DFT results

diamond (carbon), substitutional aluminum dopant neighboring a substitutional aluminum dopant, charge +1, spin 1/2, about Cs symmetry, nucleus: C with 3 C at 1.50 to 1.51 Å and 1 Al at 1.94 Å, with the most spin by HSE06 -> ¹³C hyperfine A-tensor eigenvalue closest to zero 28.0 MHz, middle principal component of the carbon-13 HFC tensor (ordered by magnitude) 28.7 MHz, largest-magnitude principal component of the carbon-13 HFC tensor 152 MHz, part of the ¹³C hyperfine constant a_iso due to core-electron spin polarization -47.4 MHz
h-boron nitride, carbon atom occupying a nitrogen lattice site neighboring a beryllium atom occupying a boron lattice site, at the measured lattice, charge +1, spin 1/2, about Cs symmetry, nucleus: C with 2 B at 1.53 Å and 1 Be at 1.75 Å, part of the defect, 2.59 Å from the atom with the most spin by HSE06 -> ¹³C hyperfine A-tensor eigenvalue closest to zero 30.8 MHz, middle principal component of the carbon-13 HFC tensor (ordered by magnitude) -48.3 MHz, largest-magnitude principal component of the carbon-13 HFC tensor 83.8 MHz, part of the ¹³C hyperfine constant a_iso due to core-electron spin polarization 6.98 MHz
4H-silicon carbide, carbon-on-silicon antisite defect neighboring a carbon-on-silicon antisite defect, 4H polytype, charge +1, spin 1/2, on the quasi-cubic site of Si and the quasi-cubic site of Si, about C1 symmetry, nucleus: C with 3 C at 1.52 to 1.53 Å, part of the defect, 2.73 Å from the atom with the most spin by HSE06 -> ¹³C hyperfine A-tensor eigenvalue closest to zero 5.31 MHz, middle principal component of the carbon-13 HFC tensor (ordered by magnitude) 10.2 MHz, largest-magnitude principal component of the carbon-13 HFC tensor 10.4 MHz, part of the ¹³C hyperfine constant a_iso due to core-electron spin polarization 3.48 MHz